First-principles data

We ran r2SCAN + Boltzmann transport with electron-phonon scattering on orthorhombic YAu in Cmcm (b > c > a) (remark: this method missed its lab check) and found that its phonon-limited resistivity at 295 K (along a) is 24.5 μΩ cm, its phonon-limited resistivity at 295 K (along b) is 38.5 μΩ cm, its phonon-limited resistivity at 295 K (along c) is 29.3 μΩ cm, its phonon-limited resistivity at 295 K (from the conductivity's mean over directions) is 29.7 μΩ cm and its electron mean free path at 295 K, as ρλ over the phonon-limited resistivity is 5.25 nm.
We ran harmonic transition-state theory on r2SCAN+rVV10//rev-vdW-DF2 on the reaction Ta(HF)N* → TaN* + HF* on N-terminated ε-TaN(10-11) (remark: the same calculation in rev-vdW-DF2 missed its lab check on barriers; a reactant or product has no intact minimum) and found that its log10 of the forward rate constant in s⁻¹ (200 °C) is 8.3, its log10 of the forward rate constant in s⁻¹ (300 °C) is 9.1 and its log10 of the forward rate constant in s⁻¹ (400 °C) is 9.7.
We ran HSE06-D3(BJ) on r2SCAN+rVV10 geometries on a bilayer of α-In2Se3 (fourfold side down) sliding from AbBcA BaAcB to AbBcA CbBaC stacking (stacking written from the bottom layer up, anion sites capitalized) (remark: not checked against measurements; a layer's own planes slip at some shifts, so it may keep its form only by symmetry) and found that its change in the electrostatic potential step (vacuum above minus below) is -9.1 mV and its switchable 2D polarization (half the magnitude of the change in the vertical dipole per area) is 0.040 pC/m.
When the etch step CHF3(g) → CHF2 (on 1 O) + F (on 1 Ga) (CHF3 breaking its C-F bond) on amorphous InGaZnO4 at zero adsorbate coverage (A = 1.16 nm² per surface cell) is calculated with ωB97M-V//r2SCAN+rVV10 (remark: not checked against measurements; one patch of a glass that a learned potential made), the adsorption energy before reaction (negative if bound) is -0.74 eV and the reaction energy (from the separated reactants to the product) is -1.97 eV.